First-principles data

| crystal | system | method | remark | result |
|---|---|---|---|---|
| bixbyite In2O3 | missing indium atom neighboring nitrogen on the oxygen site, charge +2, on the In site with 6 O at 2.13 to 2.23 Å, atom: O with 1 N at 1.26 Å and 1 In at 2.39 Å, 1.3 Å from the defect | PBEsol ΔSCF on r2SCAN geometries | such values missed their lab check; less sure, as charge may have moved towards the hole | O 1s core-level shift relative to the perfect crystal 3.61 eV |
| amorphous Ga2O3 (a-Ga2O3) | O atom (bonded to 3 Ga; 3.41 Å from the defect) at interstitial H (charge -1; as a hydroxyl; nearest metals Ga at 2.4 Å, Ga at 2.5 Å, Ga at 2.5 Å, Ga at 2.6 Å and Ga at 2.9 Å) | LAK on r2SCAN geometries | such values missed their lab check; a learned potential made the glass; metals trap two of the electrons, and in HSE06 such forms are almost never as stable as charge +1 | nuclear quadrupole coupling constant C_Q of ¹⁷O 5.82 MHz |